Calculations on Ce2Ta5O9 [P4/mmm] with DFT (PBE) yield a net magnetic moment μ of 0.17 Bohr magnetons per atom.